Na₃MoO₃F₃ [R3], -4.5% biaxial strain in (0001), no Poisson relaxation / DFT-PBEsol / lowest zone-center optical phonon frequency (negative if imaginary) 136.9 cm^-1 / mean clamped-ion dielectric constant 2.647 / isotropically averaged refractive index n(λ → ∞) 1.627 / n_e − n_o -0.099
KScS₂ [P3̄m1] / HISS / lowest zone-center optical phonon frequency (negative if imaginary) 98.05 cm^-1
AgIrS2 [R-3m] / PET-OMat-S (machine-learned potential) / lowest zone-center optical phonon frequency (negative if imaginary) 62.03 cm^-1
Y₂SeH₄ [R3̄m], same cell size and shape as Y₂SH₄ / r²SCAN+D3(BJ) / lowest zone-center optical phonon frequency (negative if imaginary) 123.7 cm^-1 / mean clamped-ion dielectric constant 7.524 / isotropically averaged refractive index n(λ → ∞) 2.743
Ca2AuAs [R3m] / MACE-MPA-0 (machine-learned potential) / lowest zone-center optical phonon frequency (negative if imaginary) 53.99 cm^-1
In₂Ga₂N₃Sb [Amm2] / hybrid DFT (HSE06) / lowest zone-center optical phonon frequency (negative if imaginary) 62.47 cm^-1
anatase titanium dioxide [I4₁/amd] / DFT-PBEsol / lowest zone-center optical phonon frequency (negative if imaginary) 134.3 cm^-1 / mean clamped-ion dielectric constant 6.662 / isotropically averaged refractive index n(λ → ∞) 2.581 / n_e − n_o -0.112 [experimental value: electronic permittivity = 6.25 (anatase, at 600 nm), refractive index = 2.5 (anatase, visible light, approximate average value), size of the birefringence = 0.073 (anatase, at 589 nm, uniaxial negative)]
Y6SbAs3Se2 [C2] / DFT (r2SCAN) / lowest zone-center optical phonon frequency (negative if imaginary) 91.75 cm^-1
WSi₅C₆ [P3m1] / GFN1-xTB (tight binding) / lowest zone-center optical phonon frequency (negative if imaginary) 67.08 cm^-1
FeCo [Amm2] / MACE-MPA-0 (machine-learned potential) / lowest zone-center optical phonon frequency (negative if imaginary) 62.41 cm^-1
K2Li2SeTe [P4mm], -2.4% uniaxial strain along [110] / hybrid DFT (HSE06) / lowest zone-center optical phonon frequency (negative if imaginary) 79.10 cm^-1
AgSeO3 [P21/m], +4.5% biaxial strain in the (001) plane / MACE-MPA-0 (machine-learned potential) / lowest zone-center optical phonon frequency (negative if imaginary) -328.7 cm^-1
orthorhombic copper germanium selenide, biaxial ε_∥ = +0.5%, (001) plane / PET-MAD-S 1.6 (machine-learned potential) / lowest zone-center optical phonon frequency (negative if imaginary) 55.12 cm^-1
V₃Mo₅ [P4/mmm], under 4 GPa pressure / PET-OMat-S (machine-learned potential) / lowest zone-center optical phonon frequency (negative if imaginary) 67.23 cm^-1
Sc6CuAuIn4 [I4/mmm], +1.5% biaxial strain in the (001) plane / DFT (r2SCAN) / lowest zone-center optical phonon frequency (negative if imaginary) -44.04 cm^-1
Hf₃FeAl₄ [P4/mmm] / DFT (r2SCAN) / lowest zone-center optical phonon frequency (negative if imaginary) 71.02 cm^-1
CdInSbTe [R3m] / DFT-PBEsol / lowest zone-center optical phonon frequency (negative if imaginary) 29.48 cm^-1
AlY₂Sc [P4/mmm] / DFT-PBEsol / lowest zone-center optical phonon frequency (negative if imaginary) 99.49 cm^-1
SrIrZn2 [R3m] / DFT-PBEsol / lowest zone-center optical phonon frequency (negative if imaginary) 66.12 cm^-1
TaNb2Cr2Mo [Cmmm], -1.2% biaxial strain in the (010) plane / hybrid DFT (HSE06) / lowest zone-center optical phonon frequency (negative if imaginary) 76.32 cm^-1
SnSiO₄ [P2/c] / PET-OMat-S (machine-learned potential) / lowest zone-center optical phonon frequency (negative if imaginary) 146.9 cm^-1 / mean phonon thermal conductivity κ_ph at a temperature of 300 K 15.61 W m-1 K-1 / directionally averaged lattice thermal conductivity at 300 K without isotope scattering 16.07 W m-1 K-1
Mg₂CdZn₂O₅ [I4̄m2] / DFT-PBEsol / lowest zone-center optical phonon frequency (negative if imaginary) 65.85 cm^-1
BaTiNb₂O₈ [P3̄m1], uniaxial strain ∥ [112̄0]: +3%, transverse dimensions constant / DFT (r2SCAN) / lowest zone-center optical phonon frequency (negative if imaginary) -29.46 cm^-1 / mean clamped-ion dielectric constant 3.834 / isotropically averaged refractive index n(λ → ∞) 1.958
TiAuAl [I4mm] / DFT-PBEsol / lowest zone-center optical phonon frequency (negative if imaginary) 126.5 cm^-1 / phonon-limited in-plane resistivity ρ_ab at 300 K 18.41 micro-ohm cm / 300 K lattice-scattering resistivity along c 18.21 micro-ohm cm / total EPC strength λ 0.299 / mean free path of electrons at 300 K 8.442 nm